We ran TPSS on TaFe$_6$Si$_6$ (Cmmm, #65) (remark: doubtful) and found that its density of states within about 0.4 eV of the Fermi level is 0.800 states/eV per atom and its largest spin moment on one atom is 1.385 μB.